Simulation summary

formula, system, theory, remark, ¹¹⁵In NQCC (C_Q) [MHz], η (EFG)
amorphous InGaZnO4 of low density (5.53 g/cm³), "In atom (bonded to 6 O; 3.37 Å from the defect) at an O vacancy holding one H (charge -1; as H on metal; the missing O was bonded to 1 In, 1 Ga and 1 Zn; nearest metals Zn at 1.8 Å, In at 2.4 Å, Ga at 2.8 Å, In at 2.9 Å and Zn at 3.0 Å)", DFT-r2SCAN, "such values missed their lab check, which had only other elements; a learned potential made the glass; metals trap two of the electrons, and in HSE06 such forms are almost never as stable as charge +1; includes a lasting rearrangement of the glass", -160, 0.09